Pd₈W (I4/mmm), under +2.4% shear between [100] and [001] by MACE-MPA-0 (machine-learned potential) -> E_strain 2.611 meV per atom, shear component of the stress tensor 2.269 GPa